First-principles data

Compound; Space group; Case; Functional; Remark; Result
Al₅NP₄; Imm2; +0.8% uniaxial strain parallel to [010]; PET-OMAD-S (machine-learned potential); -; "energy difference ΔE with respect to the unstrained lattice 0.538 meV/atom; σ_uniaxial (tensile > 0) 1.100 GPa"
α-NaS; -; (0001) in-plane biaxial strain of +2%; PET-OMAD-S+D3(BJ) (machine-learned potential); -; "energy difference ΔE with respect to the unstrained lattice 3.715 meV/atom; average in-plane normal stress (+ tensile, − compressive) 1.359 GPa"
C; -; sheet, +2.25% uniaxial strain in its plane, at right angles to a shortest lattice vector, other dimensions held; SCC-DFTB+LJ (tight binding); -; "energy difference ΔE with respect to the unstrained lattice 17.25 meV/atom; uniaxial membrane stress (negative in compression) 9.069 N/m"
Pb₆PAs₃; R3̄m; (0001) in-plane biaxial strain of +1%; GGA-PBE; -; "energy difference ΔE with respect to the unstrained lattice 0.756 meV/atom; average in-plane normal stress (+ tensile, − compressive) 0.388 GPa"
Ruddlesden-Popper Sr₂SnO₄; I4/mmm; (001) in-plane biaxial strain of -2%; CHGNet 0.3.0 (machine-learned potential); -; "energy difference ΔE with respect to the unstrained lattice 8.061 meV/atom; average in-plane normal stress (+ tensile, − compressive) -4.583 GPa"
Nb₂O₅; Cmmm; +1.6% uniaxial strain parallel to [100]; GGA-PBE; doubtful: it includes the strain energy of another functional's geometry; energy difference ΔE with respect to the unstrained lattice 0.609 meV/atom
stannite Cu₂MnSnS₄; I4̄2m; -0.75% uniaxial strain parallel to [100]; MACE-MPA-0 (machine-learned potential); -; "energy difference ΔE with respect to the unstrained lattice 0.113 meV/atom; σ_uniaxial (tensile > 0) -0.239 GPa"
MoS₂; -; nanosheet, uniaxially strained in-plane by +1%, normal to a shortest lattice vector; non-SCC DFTB+LJ (tight binding); -; "energy difference ΔE with respect to the unstrained lattice 1.321 meV/atom; uniaxial membrane stress (negative in compression) 1.350 N/m"
MoN; P63/mmc; -0.8% biaxial strain in the (0001) plane; PET-OMAD-S (machine-learned potential); -; "energy difference ΔE with respect to the unstrained lattice 2.346 meV/atom; average in-plane normal stress (+ tensile, − compressive) -4.859 GPa"
Bi₂O₂Se; I4/mmm; uniaxially strained by +4.5% along [001], zero transverse strain; PBE+D3(BJ); -; "energy difference ΔE with respect to the unstrained lattice 13.53 meV/atom; σ_uniaxial (tensile > 0) 4.925 GPa"
Cu₃AsSe₄; I4̄2m; -1.5% uniaxial strain parallel to [100]; PET-MAD-S 1.6 (machine-learned potential); -; "energy difference ΔE with respect to the unstrained lattice 0.584 meV/atom; σ_uniaxial (tensile > 0) -0.618 GPa"
CoNi₂Si₆; P3̄m1; (0001) in-plane biaxial strain of +1.5%; GFN1-xTB (tight binding); -; "energy difference ΔE with respect to the unstrained lattice 4.160 meV/atom; average in-plane normal stress (+ tensile, − compressive) 2.713 GPa"
TaNbC₂; R3̄m; (0001) in-plane biaxial strain of +2.4%; PET-OMAD-S (machine-learned potential); -; "energy difference ΔE with respect to the unstrained lattice 15.84 meV/atom; average in-plane normal stress (+ tensile, − compressive) 9.661 GPa"
WSnS₄; Pmma; +1% uniaxial strain parallel to [010]; PBE+D3(BJ); -; "energy difference ΔE with respect to the unstrained lattice 0.114 meV/atom; σ_uniaxial (tensile > 0) 0.841 GPa"
Hf₃TiSe₈; -; nanosheet, uniaxially strained in-plane by +0.5%, normal to a shortest lattice vector; rev-vdW-DF2; -; "energy difference ΔE with respect to the unstrained lattice 0.194 meV/atom; uniaxial membrane stress (negative in compression) 0.341 N/m"
Ca₂SnSb; Amm2; (010) in-plane biaxial strain of +0.8%; LDA; doubtful; energy difference ΔE with respect to the unstrained lattice 0.875 meV/atom